baddeleyite-type ScOF; r²SCAN; computed least direct gap: 5.17 eV